{"formula": "Mo13V2", "sg": "P-1", "xc": "DFT (r2SCAN)", "single-crystal elastic constant C44 [GPa]": 134, "single-crystal elastic constant C55 [GPa]": 124, "single-crystal elastic constant C66 [GPa]": 109, "single-crystal elastic constant C14 [GPa]": -5.0, "single-crystal elastic constant C15 [GPa]": 35.7, "single-crystal elastic constant C16 [GPa]": -11.2}